Calculated properties

amorphous ZrO2/Ta3Nb interface by r²SCAN (remark: a learned potential made the glass) → work function of the parted electrode 3.968 eV, unrelaxed work of separation 3.547 J/m²
CdSe(10-10) contacted by Ta by r2SCAN with HSE06 band edges (remark: this method failed a lab check: a barrier's change between two contacts on one III–V crystal; this method failed a lab check: a barrier's change between two nitrides or other such compounds on Si or Ge) → electron barrier -0.45 eV, hole barrier 1.87 eV
ScNi2 on F-terminated diamond(001) by r²SCAN → interface energy -2.24 J/m²
NbSn2 on Si(001) by r²SCAN → interface energy 1.05 J/m²
monoclinic Ta6S(10-1)/tetragonal Zr3GeO8(001) interface by r2SCAN+rVV10 (remark: this method failed a lab check: work of separation) → work of separation 2.44 J/m²
TiFe2Ga on CdSe(000-1) by r2SCAN with HSE06 band edges (remark: this method failed its lab check) → electron barrier 0.00 eV, hole barrier 1.41 eV
α-Pt2Si(100)/monoclinic Lu2SiO5(11-1) interface by r2SCAN+rVV10 → shortest distance across 1.69 Å, interface dipole 1.38 eV
Ti3C2Cl2/single-layer ZrSe2 contact by r2SCAN+rVV10 with HSE06 band edges (remark: this method failed a lab check: a barrier's change between two contacts, against spectra) → electron barrier 0.222 eV, hole barrier 0.82 eV
hexagonal GaS(0001)/orthorhombic Sr3As4(010) interface by r2SCAN+rVV10 → work of separation 0.32 J/m², shortest distance across 3.18 Å, interface dipole 0.75 eV
amorphous SiO2/largely crystalline HfO2 with an oxide layer of 50% Ba and 50% In, at 3.6×10¹⁴ cations/cm² by r2SCAN with HSE06's opening (remark: a learned potential made the glass; this method failed its lab check) → theoretical slab gap 4.484 eV
film of chalcopyrite ZnSnSb2(110) on chalcopyrite AgAlTe2(110), fit 3 by r2SCAN+rVV10 with dielectric-dependent hybrid r2SCAN band edges (remark: this method missed its lab check) → valence offset (film less substrate) 1.00 eV, conduction offset (film less substrate) -0.96 eV
β-Ga1.25Al0.75O3/β-Ga1.75Al0.25O3 on β-Ga1.25Al0.75O3(−201) by a dielectric-dependent hybrid with spin–orbit coupling (remark: this method failed a lab check: barrier for holes) → hole barrier from the first layer into the second -0.117 eV
tetragonal Cu2ZnSiTe4(001) covered by hexagonal WC(10-10) by r2SCAN+rVV10 with HSE06 band edges (remark: this method failed a lab check: a barrier's change between two metals on one substrate) → electron barrier 0.79 eV, hole barrier 0.09 eV
Si(001) contacted by TiSi, with Sb segregated at the interface by r2SCAN with HSE06 band edges (remark: this method failed its lab check) → electron barrier 0.33 eV, hole barrier 0.79 eV
Zn(0001) on Ga2O3(11−20) (corundum structure) by r2SCAN+rVV10 → spacing 2.33 Å
K-ended KMgF3(001) (cubic perovskite structure) covered by CuAu(101) by r2SCAN+rVV10 with HSE06 band edges → electron barrier 5.71 eV
HfGe2 on diamond(001) by r²SCAN → interface energy 2.72 J/m²
antifluorite Ir2P(111)/hexagonal InN(10-10) interface by r2SCAN+rVV10 (remark: this method failed a lab check: work of separation) → work of separation 2.40 J/m²
film of orthorhombic CaNb2O4(010) on rhombohedral MnTiO3(01-12) by r2SCAN+rVV10 with HSE06 band edges → valence offset (film less substrate) 2.74 eV, conduction offset (film less substrate) 1.48 eV
Fm-3m VH2(111) on R3m InSe(0001) by r2SCAN+rVV10 → shortest distance across 2.51 Å, interface dipole 0.22 eV
1T-PdTe2(0001)/hexagonal Na3Sb(0001) interface by r2SCAN+rVV10 (remark: this method failed a lab check: work of separation) → work of separation 0.55 J/m²
NiSi(001)/Si(001) interface with Co substituted for Ni, 1.12×10¹⁴/cm² by HSE (remark: the contact is strongly strained; an idealized interface; the same calculation in r2SCAN failed its lab check) → segregation energy (from the interior of NiSi) 0.01 eV
fcc Cu(111)/tetragonal ZnF2(110) interface by r2SCAN+rVV10 → shortest distance across 2.01 Å, interface dipole -0.94 eV
Cu(111) on Al-ended Ti2AlC(0001) (211 MAX structure) by r2SCAN+rVV10 (remark: this method failed its lab check) → work of separation 3.21 J/m², work of adhesion (at most twice the metal's surface energy) 3.21 J/m², contact angle 43 degrees